Simulation summary

Formula  Symmetry  Case  Theory  Surface formation energy [J m-2]
Ru (10$\bar{1}$0)  -  film thickness 11.7 Å  MACE-MPA-0 (machine-learned potential)  2.87
α-NaVO3  C2/c  (001) surface, 11.1 Å film  MACE-MPA-0 (machine-learned potential)  0.48